Simulation summary

crystal	system	functional	remark	surface energy (mean of both faces, relative to the crystal and free H2O at 0 K) [J/m²]	energy change from the bare film (per H2O taken up, negative if favorable) [eV]
unsupported 8-cation-layer ZrO2 (-101) slab cleaved from the monoclinic P21/c phase	each surface carrying 3 added H2O per 35 Å²	PBEsol on r2SCAN+rVV10 geometries	the same calculation in r2SCAN+rVV10 missed its lab check	-0.4	-1.256